With r2SCAN, we obtain for fcc Rh Σ9 (221)[1-10] symmetrical tilt grain boundary with W impurity (Rh substitutional site, 2.4 Å off the boundary plane, 1 solute/0.87 nm²) (remark: this method missed its lab check) a segregation energy from a substitutional site in bulk Rh (negative if bound) of 0.26 eV.